clean Si0.5Ge0.5(100)-p(2×2) with buckled dimers, etch step NF3(g) → F (on 1 Si) + NF2 (on 1 Ge) (NF3 breaking its N-F bond), computational cell spanning 1.22 nm² in the surface plane | r2SCAN+rVV10 (remark: one random arrangement of the alloy) | scissile F–N bond length in the transition structure 1.54 Å | lower limit of the transition-state imaginary vibrational frequency 325 1/cm
a-GaZnO (Ga:Zn = 1:5), O atom (bonded to 1 Ga and 3 Zn; 3.56 Å from the defect) at interstitial H (charge -1; as a hydroxyl; nearest metals Zn at 2.4 Å, Ga at 2.4 Å, Zn at 2.5 Å, Zn at 2.7 Å and Zn at 2.7 Å) | HSE06 on r2SCAN geometries (remark: such values missed their lab check; a learned potential made the glass; metals trap two of the electrons, and in HSE06 such forms are almost never as stable as charge +1; includes a lasting rearrangement of the glass) | ¹⁷O quadrupolar coupling constant C_Q 3.37 MHz
β-Si3N4(0001) (6.0 OH/nm², 6.0 NH/nm²) after uptake of 4.0 HCl/nm², removal of one surface atom as SiCl4(g), simulation cell with a 1.50 nm² cross-section parallel to the surface | r2SCAN+rVV10 (remark: not checked against measurements; a rebuilt layer, which a real surface needn't reach; an upper bound; the starting surface has a lower form) | energy of removal at the most favourable site found, using surface ligands where any are needed 5.02 eV
Ag at the Ru(0001)/TiN(111) coincidence interface with N-terminated TiN, 1 solute per 1.01 nm², 16:13 surface unit cell match, twist angle 13.9°, TiN strain 0.3% and 0.3% | PBEsol (remark: not checked against measurements; an idealized interface, with no sites tried inside the TiN) | segregation energy at the most stable site, relative to a substitutional site in bulk Ru (negative = favorable segregation) -0.73 eV
hydroxyl-terminated hexagonal La2O3(0001) with a surface OH density of 10.0 nm⁻², O atom (in C4H10AlO; bonded to C and Al, and to La of the surface; accepting 2 H bonds from O) of the adsorbed product of the step O-H* + AlMe2(OiPr) → O-AlMe(OiPr)* + CH4, adsorbed at an areal density of 0.83/nm² | HSE06 ΔSCF on r2SCAN+rVV10 geometries (remark: its lab check passed, but had no case like this; one of several forms of this termination; the surface is metastable, as it has a lower form; the product may have lower forms; a little less sure, as it converged slowly) | binding energy Eb of the oxygen 1s level with respect to the vacuum level of the surface without adsorbates (calibrated to one measured line) 535.00 eV
amorphous Ga-Zn oxide (Ga:Zn = 5:1), O atom (bonded to 3 Ga; 2.64 Å from the defect) at interstitial H (charge -1; as H on metal; nearest metals Ga at 1.6 Å, Ga at 2.1 Å, Ga at 2.5 Å, Ga at 3.0 Å and Ga at 3.7 Å) | HSE06 on r2SCAN geometries (remark: such values missed their lab check; a learned potential made the glass; usually not the lowest form at this charge; includes a lasting rearrangement of the glass; the sign means little, as η is near 1) | ¹⁷O quadrupolar coupling constant C_Q -4.77 MHz
amorphous SiO2 with 4.1 OH per nm², band of the O-H stretch of hydrogen-bonded OH bonded to Si (the 2nd highest in wavenumber of 3 such; one mode per cell) at the reacting site after the step O-H* + SiMe3(NC4H8) → O-SiMe2(NC4H8)* + CH4, 1.5 nm² cell | rev-vdW-DF2 (remark: one small patch, and a learned potential made the glass; the product may have lower forms) | mean bond length ⟨r⟩ of the stretching bonds 0.997 Å
a single Nb adatom on bare Si(100), with buckled dimers (p(2×2)) | HSE06//r2SCAN+rVV10 (remark: the same calculation in r2SCAN+rVV10 missed its lab check on barriers; assumes that the spin changes freely along the path) | lowest hopping diffusion barrier 1.562 eV
diamond-cubic Ge (space group Fd-3m), As on Ge's site next to As on Ge's site, in its lowest form at each charge | DD-r2SCAN (remark: the pair may not be bound) | principal value of the isotropic elastic dipole tensor, P, for q = +2 and EF = E_VBM (positive = expansive) 3.2 eV
amorphous In-Ga oxide (In:Ga = 1:2), Ga atom (bonded to 4 O; 3.18 Å from the defect) at interstitial H (charge +1; as a hydroxyl; nearest metals Ga at 2.5 Å, In at 2.9 Å, In at 2.9 Å, Ga at 3.0 Å and Ga at 3.2 Å) | r2SCAN (remark: not checked against measurements; a learned potential made the glass; the structure isn't a minimum in HSE06; without the cell's charged background, about 0.2 eV higher per unit of positive charge; with the core hole its sign may differ) | initial-state Ga 1s core-level binding energy shift relative to the Ga average in the defect-free film -0.45 eV | initial-state contribution to the Ga 1s binding energy shift, referenced to the same atom with no defect present 0.01 eV
gaseous HfF(NMe2)2, name: bis(dimethylamido)fluorohafnium | G0W0@ωB97X-D3(BJ)//ωB97X-D3(BJ) (remark: not checked against measurements) | BE of occupied level 1 (levels counted from the highest, degeneracies grouped) 6.2 eV | BE of occupied level 2 (levels counted from the highest, degeneracies grouped) 8.5 eV | BE of occupied level 3 (levels counted from the highest, degeneracies grouped) 8.8 eV | BE of occupied level 4 (levels counted from the highest, degeneracies grouped) 11.2 eV | BE of occupied level 5 (levels counted from the highest, degeneracies grouped) 11.6 eV | BE of occupied level 6 (levels counted from the highest, degeneracies grouped) 13.1 eV
a free-standing (010) film of 5 cation layers cut from polar orthorhombic (Pca21) Hf0.5Zr0.5O2, polar axis c, Hf and Zr in alternate planes, bare | r2SCAN+rVV10 (remark: not checked against measurements; it may have no barrier to the lower form; only metastable) | magnitude of the relative cation–anion displacement along the surface normal in the middle of the slab 0.007 Å
C at the W(001)/TiN(001) coincidence interface, 1 solute per 0.80 nm², 8:9 surface unit cell match, twist angle 45°, TiN strain -0.2% and -0.2% | PBEsol (remark: not checked against measurements; an idealized interface, with no sites tried inside the TiN) | segregation energy at the most stable site, relative to an interstitial site in bulk W (negative = favorable segregation) -2.55 eV
amorphous InGaZnO4 (cooled at 3 K/ps), O atom (bonded to 1 In, 1 Ga and 1 Zn; 2.44 Å from the defect) at an O vacancy holding one H (charge -1; as H on metal; the missing O was bonded to 1 In, 1 Ga and 2 Zn; nearest metals Zn at 1.3 Å, Ga at 1.9 Å, Zn at 1.9 Å, In at 2.6 Å and Ga at 3.2 Å) | LAK on r2SCAN geometries (remark: such values missed their lab check; a learned potential made the glass; it may ionize in a larger cell; metals trap two of the electrons, and in HSE06 such forms are almost never as stable as charge +1) | ¹⁷O quadrupolar coupling constant C_Q 3.86 MHz
germanium dangling bond back-bonded to three O atoms with an H atom added, near the interface of GeO2 on germanium(110), 2.0 Å deep in a-GeO2, measured from interface 2 | HSE06 (remark: one site in one model; a lower structure may be missing; not checked against measurements) | Eb(H) at constant q = 0 (vs. free H atom, Eb > 0 means bound) 3.43 eV | hydrogen binding energy referenced to the free atom for a Fermi level at the germanium valence band edge (positive when bound) 3.43 eV | hydrogen binding energy referenced to the free atom for a Fermi level in the middle of the germanium band gap (positive when bound) 3.43 eV | dissociation energy to release a free H atom with the Fermi level at the CBM of Ge (positive if bound) 3.34 eV
oxygen vacancy with an added nitrogen atom near the interface of Al2SiO5 deposited on GaN(0001), 0.8 Å into amorphous Al2SiO5 from interface 1 (Ga face, (0001), of GaN) | HSE06 (remark: one site in one model; this method missed its lab check) | isotropic N-14 hyperfine coupling constant of the atom with the largest spin density, charge state 0 24.3 MHz
a-SiCN:H with 21 at.% H (modeled as Si46N32C26H28), reaction Si-H + HBr → Si-Br + H2 of one molecule with one Si-H bond, one typical bond, r(Si–H) = 1.49 Å, CN(attacked Si) = 1 H + 1 N + 2 C, CN(leaving H) = 1 Si | transition-state theory on r2SCAN+rVV10 (remark: not checked against measurements; the glass is a bond-switching model; this glass's gap and easiest reactions may be those of defects; no tunnelling or back reaction) | base-10 logarithm of the unimolecular rate constant in s⁻¹ for reaction of the pre-reactive complex at 400 °C 10.5 | log10(r/s⁻¹) for the per-bond rate r at 400 °C and an equilibrium gas pressure of 1 bar -7.8 | base-10 logarithm of the unimolecular rate constant in s⁻¹ for reaction of the pre-reactive complex at 900 °C 11.5 | log10(r/s⁻¹) for the per-bond rate r at 900 °C and an equilibrium gas pressure of 1 bar -2.1
monoclinic HfO2, titanium incorporated on the hafnium sublattice next to an interstitial lithium atom, charge -1, spin 1, about C1 symmetry, nucleus: O with 3 Hf at 2.09 to 2.21 Å and 1 Ti at 2.16 Å, 2.16 Å from the atom with the most spin | PBEsol on HSE06 geometries | Fermi contact hyperfine coupling a_iso of ¹⁷O 1.55 MHz | anisotropic ¹⁷O hyperfine coupling constant b (A∥ = a + 2b) -1.85 MHz | ¹⁷O quadrupolar coupling constant CQ 0.49 MHz | Voronoi atomic spin population ρ 0.058 electrons
amorphous oxide with a metal composition of In:Ga:Zn = 1:4:1, O atom (bonded to 1 In, 2 Ga and 1 Zn; 2.57 Å from the defect) at an O vacancy holding one H (charge +1; as H on metal; the missing O was bonded to 1 In, 2 Ga and 1 Zn; nearest metals Ga at 1.8 Å, Zn at 2.1 Å, Ga at 2.3 Å, In at 2.4 Å and Ga at 3.5 Å) | r2SCAN (remark: such values missed their lab check; a learned potential made the glass) | ¹⁷O quadrupolar coupling constant C_Q 1.70 MHz | quadrupolar asymmetry 0.88
thermal ALD of NiSi on Ni/Si-terminated NiSi(010) (axes b < a < c) from Ni(CH2CHCH2)Cp, then SiH4, then H2, doses: 10 Pa for 2 s then 100 Pa for 10 s then 100 Pa for 10 s, with 5 s purges | a mean-field microkinetic model on optB88-vdW//rev-vdW-DF2 (worse than guessing on published processes) (remark: this model missed its lab check; growth from the precursor alone may be false; the precursor already loosens a ligand as it lands; the model has no sink for the precursor's carbon, so any that stays limits growth; saturation is unsure, as dense layers rebuild the surface; self-limited growth, off the film's composition, with solid SiC favoured; not yet steady) | net Ni growth per cycle at 100 °C 6.8 atoms/nm² | net Si growth per cycle at 100 °C 14 atoms/nm² | net Ni growth per cycle at 300 °C 0.46 atoms/nm² | net Si growth per cycle at 300 °C 0.91 atoms/nm²
reaction Si3H8* + Cl* → SiH3SiH2SiH2* + HCl* on Si-terminated PtSi(011) (axes b < a < c) precovered with 6.3 Cl per nm², 1.58 nm² of surface per periodic cell | optB88-vdW//rev-vdW-DF2 (remark: not checked against measurements; the layer rearranges into a higher form than its reference, and a lower one may exist) | ΔE_rxn (species adsorbed separately) 0.52 eV
the gas-phase insertion WH2Cp2 + GeH2 → WH(GeH3)Cp2 | ωB97X-D3(BJ) | distance in the product between the formerly bonded W and H atoms 3.54 Å | Mayer bond order between the formerly bonded W and H atoms in the product 0.00 | newly formed W–Ge bond distance in the product 2.58 Å | MBO of the newly formed W–Ge bond in the product 0.94 | newly formed Ge–H bond distance in the product 1.56 Å | MBO of the newly formed Ge–H bond in the product 0.93
Cu substituting for Si at the coincidence interface of Si-terminated CoSi2(111) with N-terminated wurtzite AlN(000-1), substituting for Si 2.3 Å from the interface plane, one solute atom per 1.10 nm², matched at 9:13 surface cells, rotated by 13.9°, AlN strained by 0.7% and 0.7% | r2SCAN (remark: not checked against measurements; an idealized interface, with no sites tried inside the AlN) | segregation energy relative to a substitutional site in bulk CoSi2 (negative = favorable segregation) -0.86 eV
TiSi2 (space group P6222, no. 180), C40-type structure, tensile axis [10-10], uniaxial stress state | r2SCAN | tensile stress (true) at 15% extension 21.9 GPa
a-InZnO (In:Zn = 1:1), O atom (neighbours Zn at 2.02 Å (which has 5 O), In at 2.17 Å (5 O), In at 2.18 Å (5 O), Zn at 2.29 Å (4 O); 2.66 Å from the defect) at an O vacancy (charge 0; the missing O was bonded to 2 In and 2 Zn; nearest metals In at 1.7 Å, In at 2.0 Å, Zn at 2.1 Å, Zn at 2.5 Å and In at 3.6 Å), broadened by 1 eV, energy scale aligned to the experimental peak of ZnO | r2SCAN with a full core hole (remark: such values missed their lab check; a learned potential made the glass) | E_onset (O K-edge, σ = 0.25 Mb) 531.20 eV | center of gravity of the O K-edge absorption from 528 to 548 eV 538.09 eV | E_peak (O K-edge XAS, peak 1 of 2) 532.5 eV | O K-edge absorption peak energy (2nd of 2 peaks) 537.3 eV
N_O near the SiO2/Al0.25Ga0.75N polar-face interfaces, N-face (000-1) Al0.25Ga0.75N/a-SiO2 interface 2, site 1.2 Å into the SiO2, bonded to 2 Si | HSE06 (remark: one site in one model; a metastable level; includes a wider rearrangement of the stack; not converged with the cell's size; this method missed its lab check) | Fermi level position above the Al0.25Ga0.75N VBM where the stable charge state changes between +1 and 0 2.94 eV | EC − Et (+1/0, Al0.25Ga0.75N) 0.78 eV | thermodynamic transition level ε(+1/0) relative to the valence band maximum of amorphous SiO2 3.80 eV | E_CBM(a-SiO2) − ε(+1/0) 3.67 eV
ZrN (space group Fm-3m), Sc on Zr's site | optB86b-vdW on r2SCAN geometries (remark: not checked against measurements) | solution energy of Sc relative to bulk Sc and bulk Zr -0.58 eV
reaction Cu(acac)2(g) + 3/2 O2(g) → Cu(s) + 2 CH3C(O)CHO(g) + 2 CH2CO(g) + H2O(g), acac: acetylacetonate | RPBE//rev-vdW-DF2 (remark: this method missed its lab check, putting depositions too far uphill) | ZPE-uncorrected reaction energy (electronic energies only) -1.91 eV | thermodynamic driving force as ΔG of reaction at 200 °C, each gas at 1 bar -4.44 eV | thermodynamic driving force as ΔG of reaction at 300 °C, each gas at 1 bar -4.90 eV | thermodynamic driving force as ΔG of reaction at 400 °C, each gas at 1 bar -5.36 eV
monoclinic ZrO2, germanium incorporated on the zirconium sublattice next to scandium incorporated on the zirconium sublattice, charge 0, spin 1/2, about C1 symmetry, nucleus: Zr with 7 O at 2.08 to 2.22 Å, 3.17 Å from the atom with the most spin | DD-PBE0 on HSE06 geometries (remark: a lower, rearranged state exists) | quadrupole interaction constant eQV_zz/h for zirconium-91 -24.8 MHz | Voronoi atomic spin population ρ -0.005 electrons
monoanion [Ag(C3H3N2)2]⁻ in water solution, linear, singlet, ligand bound by 2 ring N; ligand, in any protonation state: imidazole | ωB97M-V/SMD//B3LYP-D4 with no outer waters | HOMO energy -8.200 eV | LUMO energy level (E_LUMO, potentially a diffuse state) 1.116 eV | continuum solvation energy -199.4 kJ mol⁻¹ | dipole moment about the center of mass 2.34 D
free film of body-centred tetragonal (P42/mnm) GaN, bare, considering only bulk and surface energies | r2SCAN+rVV10 (remark: this method missed its lab check; rough under about 2 nm) | thickness below which it is more stable than the wurtzite (P63mc) phase (at that phase's density) 1.4 nm
MoN (space group Pnma, no. 62), gallium diffusing by the vacancy mechanism, Mo-site substitution plus Mo vacancy, b < c < a cell convention | r2SCAN (remark: this method missed its lab check; the perfect host can distort, which makes this less sure; a structure wasn't relaxed in its final electronic state) | diffusion activation energy at constant vacancy concentration 2.39 eV